DFT results

r2SCAN+rVV10 predicts that Cu2FPSe4 (C2/m) has a ΔE_f of -0.5 eV atom⁻¹.
r²SCAN gives Bi2CaMn (P4/nmm) a ΔE_f of -0.5 eV atom⁻¹.
r2SCAN+U+rVV10 gives NiCo2SnO6 (R3) a ΔE_f of -1.4 eV atom⁻¹.
r²SCAN predicts that Cu5Zr3 (Cmce) has a ΔE_f of -0.1 eV atom⁻¹.